Computed values

Sc3AlN4(11-20) surface (R-3m), 7.8 Å slab by GGA-PBE => surface energy 2.62 J/m2
beta-MoGe2(101) surface (I4/mmm), 6.2 Å slab by PET-OMat-S (machine-learned potential) => surface energy 1.46 J/m2
L21 Ni2MnIn(110) surface, 4.3 Å slab by DFT-LDA => surface energy 1.96 J/m2
Be3ZnSTeSe2 (Cm), (010) surface, 3.8 Å film by r²SCAN+D4 => surface energy 0.82 J/m2